Formula, Space group, Method, Calculated band gap [eV]
RbAuTe, "P6_3/mmc, No. 194", HSEsol, 0.00